Simulation summary

GaZrSc₂ (#63); r2SCAN; maximum magnetic moment on an individual atom: 0.61 Bohr magnetons; spontaneous magnetization: 0.29 T; magnitude of the spin polarisation of the Fermi-level density of states: 13 %; lowest energy among non-FM spin configurations, referenced to FM: 16.3 meV per magnetic atom
Ti₇Hf₃GdPO₂₄ (#1); r2SCAN (remark: the magnetic order is undecided); maximum magnetic moment on an individual atom: 6.84 Bohr magnetons; spontaneous magnetization: 0.20 T
Al₃Ca₈ (#2); r2SCAN (remark: the magnetic order is undecided); maximum magnetic moment on an individual atom: 0.11 Bohr magnetons; spontaneous magnetization: 0.02 T; magnitude of the spin polarisation of the Fermi-level density of states: 35 %
Cu₆Ge₅O₁₈C (#1); r2SCAN+U; maximum magnetic moment on an individual atom: 0.70 Bohr magnetons; spontaneous magnetization: 0.00 T; lowest energy among non-FM spin configurations, referenced to FM: -27 meV per magnetic atom
Mn₂O₅As (#58); r2SCAN+U; maximum magnetic moment on an individual atom: 3.93 Bohr magnetons; spontaneous magnetization: 0.00 T; lowest energy among non-FM spin configurations, referenced to FM: -5 meV per magnetic atom
OsTi₁₅Mg₁₆O₄₈ (#146); r2SCAN (remark: the magnetic order is undecided); maximum magnetic moment on an individual atom: 0.91 Bohr magnetons; spontaneous magnetization: 0.03 T; lowest energy among non-FM spin configurations, referenced to FM: 0.0 meV per magnetic atom
Co₂Mg₇O₉ (#65); r2SCAN+U; maximum magnetic moment on an individual atom: 2.57 Bohr magnetons; spontaneous magnetization: 0.00 T; lowest energy among non-FM spin configurations, referenced to FM: -91 meV per magnetic atom
Ni₃Mn (#194); r2SCAN; maximum magnetic moment on an individual atom: 3.57 Bohr magnetons; spontaneous magnetization: 1.47 T; magnitude of the spin polarisation of the Fermi-level density of states: 56 %; lowest energy among non-FM spin configurations, referenced to FM: 71 meV per magnetic atom [measured: Ni3Mn (Pm-3m): ordered moment 3.18 μB (powder, for Mn, ordered, W = 0.905, neutron diffraction), saturation magnetisation 1.09 T (0 K, atomically ordered, absolute saturation)]
Ca₅Sr₂Rb₂ (#63); r2SCAN+rVV10; maximum magnetic moment on an individual atom: 0.04 Bohr magnetons; spontaneous magnetization: 0.01 T; magnitude of the spin polarisation of the Fermi-level density of states: 14 %; lowest energy among non-FM spin configurations, referenced to FM: 10 meV per magnetic atom
Ga₃Cu₂Co₁₂Fe₁₅ (#166); r2SCAN; maximum magnetic moment on an individual atom: 3.08 Bohr magnetons; spontaneous magnetization: 2.05 T; magnitude of the spin polarisation of the Fermi-level density of states: 51 %; lowest energy among non-FM spin configurations, referenced to FM: 39 meV per magnetic atom
Al₃CuSm (#129); r2SCAN (remark: 4f moments left out); maximum magnetic moment on an individual atom: 0.13 Bohr magnetons; spontaneous magnetization: 0.01 T; magnitude of the spin polarisation of the Fermi-level density of states: 3 %; lowest energy among non-FM spin configurations, referenced to FM: 36 meV per magnetic atom
Ag8Ru8O27 (P1); r2SCAN (remark: the magnetic order is undecided); maximum magnetic moment on an individual atom: 1.18 Bohr magnetons; spontaneous magnetization: 0.07 T; magnitude of the spin polarisation of the Fermi-level density of states: 15 %
GdY6HfSi8O28 (P1); r2SCAN (remark: the magnetic order is undecided); maximum magnetic moment on an individual atom: 6.78 Bohr magnetons; spontaneous magnetization: 0.12 T; lowest energy among non-FM spin configurations, referenced to FM: -28 meV per magnetic atom
Co₅Eu (#191); r2SCAN; maximum magnetic moment on an individual atom: 6.73 Bohr magnetons; spontaneous magnetization: 0.21 T; magnitude of the spin polarisation of the Fermi-level density of states: 76 %; lowest energy among non-FM spin configurations, referenced to FM: -91.2 meV per magnetic atom
Mn₇Y₈CaO₂₄ (#2); r2SCANh; maximum magnetic moment on an individual atom: 3.30 Bohr magnetons; spontaneous magnetization: 0.69 T; lowest energy among non-FM spin configurations, referenced to FM: 2 meV per magnetic atom
VSc₇O₁₂ (#15); HSE06 (remark: the magnetic order is undecided); maximum magnetic moment on an individual atom: 1.55 Bohr magnetons; spontaneous magnetization: 0.00 T; lowest energy among non-FM spin configurations, referenced to FM: -1 meV per magnetic atom